Computed values

A Ga atom (bonded to 6 O at 1.97 to 2.20 Å) in amorphous Ga-Zn oxide (Ga:Zn = 5:1) (defect-free, quenched sample 3) was studied in DFT (r2SCAN) (remark: such values missed their lab check; a learned potential made the glass), where its ⁷¹Ga NMR quadrupolar coupling parameter C_Q equals -8.1 MHz and its EFG asymmetry parameter η equals 0.79.

Within DFT (r2SCAN), a Ga atom (bonded to 5 O at 1.88 to 2.08 Å) in amorphous indium gallium oxide with an atomic In:Ga ratio of 1:5 (quenched sample no. 8, free of defects) (remark: such values missed their lab check; a learned potential made the glass) is found to have a ⁷¹Ga NMR quadrupolar coupling parameter C_Q of -13.1 MHz and an EFG asymmetry parameter η of 0.73.

Within LAK on r2SCAN geometries, a Ga atom (neighbours O at 1.80, 1.83 and 2.02 Å; H at 1.55 Å; nearest metal In at 2.99 Å; 1.55 Å from the defect) at an O vacancy holding two H (charge 0; as two H on metals; the missing O was bonded to 2 Ga; nearest metals Ga at 1.7 Å, Ga at 1.9 Å, Ga at 2.6 Å, In at 3.4 Å and In at 3.5 Å) in amorphous In-Ga oxide (In:Ga = 1:2) (remark: such values missed their lab check; a learned potential made the glass; includes a lasting rearrangement of the glass) is found to have a ⁷¹Ga NMR quadrupolar coupling parameter C_Q of 38.0 MHz and an EFG asymmetry parameter η of 0.60.

Within HSE06 on r2SCAN geometries, a Ga atom (bonded to 4 O; 3.47 Å from the defect) at interstitial H (charge +1; as a hydroxyl; nearest metals Ga at 2.4 Å, Zn at 2.6 Å, In at 3.0 Å, Ga at 3.1 Å and Zn at 3.3 Å) in amorphous In-Ga-Zn oxide (In:Ga:Zn = 1:3:2) (remark: such values missed their lab check; a learned potential made the glass; the sign means little, as η is near 1) is found to have a ⁷¹Ga NMR quadrupolar coupling parameter C_Q of 12.9 MHz.

A Ga atom (bonded to 4 O; 3.76 Å from the defect) at an O vacancy (charge 0; the missing O was bonded to 3 In and 1 Ga; nearest metals Ga at 1.5 Å, In at 2.0 Å, In at 2.4 Å, In at 2.5 Å and Ga at 3.5 Å) in amorphous In-Ga oxide (In:Ga = 1:1) was studied in HSE06 on r2SCAN geometries (remark: such values missed their lab check; a learned potential made the glass), where its ⁷¹Ga NMR quadrupolar coupling parameter C_Q equals 26.0 MHz.

A Ga atom (bonded to 4 O at 1.82 to 1.90 Å) in amorphous In-Ga-Zn-O (In:Ga:Zn = 1:4:1) (quenched sample no. 8, free of defects) was studied in DFT (r2SCAN) (remark: such values missed their lab check; a learned potential made the glass), where its ⁷¹Ga NMR quadrupolar coupling parameter C_Q equals -17.1 MHz and its EFG asymmetry parameter η equals 0.48.

A Ga atom (bonded to 4 O; 3.47 Å from the defect) at an O vacancy (charge 0; the missing O was bonded to 2 Ga and 1 Zn; nearest metals Zn at 1.5 Å, Ga at 1.9 Å, Ga at 2.4 Å, Ga at 2.9 Å and Zn at 3.2 Å) in amorphous gallium zinc oxide with an atomic Ga:Zn ratio of 1:2 was studied in DFT (r2SCAN) (remark: such values missed their lab check; a learned potential made the glass; includes a lasting rearrangement of the glass), where its ⁷¹Ga NMR quadrupolar coupling parameter C_Q equals -29.3 MHz and its EFG asymmetry parameter η equals 0.85.

Within DFT (r2SCAN), a Ga atom (bonded to 4 O at 1.81 to 1.90 Å) (the highest in coupling of 3 such) in amorphous Ga-Zn oxide (Ga:Zn = 1:1) (defect-free, quenched sample 3) (remark: such values missed their lab check; a learned potential made the glass) is found to have a ⁷¹Ga NMR quadrupolar coupling parameter C_Q of 22.9 MHz and an EFG asymmetry parameter η of 0.46.

A Ga atom (bonded to 4 O; 3.50 Å from the defect) at interstitial H (charge -1; as H on metal; nearest metals Ga at 1.6 Å, Zn at 1.8 Å, Zn at 3.0 Å, Ga at 3.4 Å and Ga at 3.4 Å) in amorphous Ga-Zn oxide (Ga:Zn = 2:1) was studied in HSE06 on r2SCAN geometries (remark: such values missed their lab check; a learned potential made the glass; usually not the lowest form at this charge), where its ⁷¹Ga NMR quadrupolar coupling parameter C_Q equals 18.9 MHz.

A Ga atom (bonded to 4 O at 1.82 to 1.87 Å) (the lower in coupling of 2 such) in amorphous-phase Ga2O3 (quenched sample no. 8, free of defects) was studied in HSE06 on r2SCAN geometries (remark: such values missed their lab check; a learned potential made the glass), where its ⁷¹Ga NMR quadrupolar coupling parameter C_Q equals -16.6 MHz.

Within LAK on r2SCAN geometries, a Ga atom (bonded to 6 O; 3.77 Å from the defect) at interstitial H (charge -1; as H on metal; nearest metals In at 1.8 Å, Zn at 2.5 Å, Ga at 2.9 Å, In at 3.1 Å and Ga at 3.1 Å) in amorphous InGaZnO4 (cooled at 3 K/ps) (remark: such values missed their lab check; a learned potential made the glass; usually not the lowest form at this charge; includes a lasting rearrangement of the glass) is found to have a ⁷¹Ga NMR quadrupolar coupling parameter C_Q of 10.6 MHz.

Within DFT (r2SCAN), a Ga atom (bonded to 4 O; 3.51 Å from the defect) at interstitial H (charge -1; as H on metal; nearest metals Zn at 1.6 Å, Zn at 1.7 Å, Ga at 3.3 Å, Zn at 3.4 Å and Zn at 3.5 Å) in amorphous Ga-Zn oxide (Ga:Zn = 1:5) (remark: such values missed their lab check; a learned potential made the glass; usually not the lowest form at this charge; includes a lasting rearrangement of the glass) is found to have a ⁷¹Ga NMR quadrupolar coupling parameter C_Q of 14.2 MHz and an EFG asymmetry parameter η of 0.50.